| Formula | Symmetry | Case | measured | Functional | Remark | Result |
|---|---|---|---|---|---|---|
| Ca2IrLaSr | P4/mmm | - | - | DFT (LDA) | - | electronic density of states near the Fermi level (within about 0.2 eV) 0.712 states/eV per atom |
| cubic ruthenium ditelluride | - | P = 3 GPa | - | DFT-r2SCAN | - | GH 90.07 GPa; polycrystalline Young's modulus (Hill) 221.2 GPa; C11 288.9 GPa; C12 58.93 GPa; C44 76.44 GPa |
| Cl6SnZr | R-3 | - | - | GLLB-SC | - | electron band mass 0.74 m_0 |
| PtS3Se3Zr2 | P3m1 | - | - | rVV10 | - | theoretical lowest direct bandgap 0.825 eV |
| BaMgSe4Zr | P4/nbm | - | - | DFT-PBEsol | - | bulk modulus B 25 GPa |
| BaHMgP | P63mc | -2% biaxial strain parallel to (0001) | - | DD-RSH-CAM | - | theoretical lowest direct bandgap 2.649 eV |
| AlB2InP4 | Pmm2 | - | - | DFT-r2SCAN | doubtful | electron band mass 0.49 m_0 |
| c-boron nitride | - | +2.4% biaxial strain parallel to (110) | unstrained BN (cubic, F-43m): band gap = 6.4 eV | DFT-PBEsol | - | theoretical energy band gap 4.05 eV |
| BaCaFP | P4/nmm | - | - | SevenNet-l3i5+D3(BJ) (machine-learned potential) | - | wavenumber of the lowest-lying optical phonon at the Brillouin zone centre (negative if imaginary) 43.34 1/cm |
| TiZrSnC | P63mc | - | - | SOGGA | - | electronic density of states near the Fermi level (within about 0.2 eV) 0.435 states/eV per atom |
| AlHfMgN4Sc | P2/m | - | - | RPA@r2SCAN | - | mixing enthalpy with respect to P2/m MgSc2HfN4 and P2/m MgAl2HfN4 59.51 meV per atom |
| LaAuGa6 | P4/mmm | +1% biaxial strain in the (100) plane | - | PET-OMat-S (machine-learned potential) | - | volume per atom 20.6 Å³/atom |